Simulation summary

We ran PBE on Al5Ga3Sb8 (Cm, #8) and found that its average electron effective mass is 0.03 m₀.
When rock-salt NaBr (Fm-3m) is calculated with vdW-DF-cx, the average electron effective mass is 0.33 m₀.
We ran PBE on Br5Cs4HfI7Zr (P1, #1) (remark: doubtful) and found that its average electron effective mass is 1.17 m₀.
We ran LAK on TiSiO4 (titanium orthosilicate) (Cmmm, #65) and found that its average electron effective mass is 0.94 m₀.
We ran r²SCAN+D3(BJ) on InTe (indium monotelluride) (P-6m2, #187) and found that its average electron effective mass is 0.10 m₀. When InTe (tetragonal, I4/mcm) is measured, the electron mass is 0.09 m_e.
We ran PBE on Al4AsP3 (P-43m, #215) and found that its average electron effective mass is 0.30 m₀.
When GeO16Si6Sn (C2/m, #12) is calculated with r2SCAN, the average electron effective mass is 0.44 m₀.
When Cl2CuLi (P3m1, #156) is calculated with PBE, the average electron effective mass is 0.35 m₀.
When Cl6PbTi (R3, #146) is calculated with LDA (remark: doubtful), the average electron effective mass is 7.13 m₀.
We ran r2SCAN on an isolated sheet of Hf2S6Ti (C2/m, #12) (N = 2 layers) and found that its average electron effective mass is 0.58 m₀.
We ran PBE on CuGaPCl (R3m) and found that its average electron effective mass is 0.17 m₀.
We ran PBE on Mg2O4Pb (Fd-3m, #227) and found that its average electron effective mass is 0.11 m₀.
When a sheet of 4H-CdI2 (P63mc) (2 layers) is calculated with PBEsol+D3(BJ), the average electron effective mass is 0.45 m₀.
We ran PBEsol on Al4As4GaP (I-4, #82) (remark: doubtful) and found that its average electron effective mass is 0.32 m₀.
We ran r2SCAN on Bi4I4SSe3 (Pm, #6) and found that its average electron effective mass is 0.36 m₀.
We ran PBEsol on a sheet of PtS2 (P-3m1) (4 layers) and found that its average electron effective mass is 0.37 m₀.